PW91+SOC predicts that Sn$_2$CGe [#115] (P = 6 GPa) has a calculated electronic band gap of 0.0 eV.